Calculated properties

## NbAs (niobium monoarsenide) in I41md, substrate-free layer, 0.69 nm thick, parallel to the (100) plane, 4 atomic layers, with 2.4 O atoms/nm² adsorbed in an ordered layer on the top face, 300 K, current along [001]
RPBE on rescaled r2SCAN geometries results
remark: not checked against measurements; a slightly lower magnetic state may exist
ballistic conductance per unit width G/W: 1.34 G₀/nm
conductance per unit cross-section in the ballistic limit: 0.149 ×10¹⁵ S/m²
ballistic conductance per unit area relative to bulk: 6.72
CRTA conductivity divided by the bulk value at identical τ: 4.77